Within DFT-r2SCAN, Ca2Pd7 (R-3m) is found to have an average QTAIM charge of Ca of 1.43 e and an average QTAIM charge of Pd of -0.41 e. Ni₅SnSi (P4/mmm, no. 123) was studied in DFT-r2SCAN, where its average QTAIM charge of Ni equals -0.23 e, its average QTAIM charge of Sn equals 0.54 e and its average QTAIM charge of Si equals 0.60 e.